Computed values

At the SevenNet-l3i5 (machine-learned potential) level, BeAg₂SiSe₄ (I4̄) shows a ΔE_f of -0.4 eV/atom.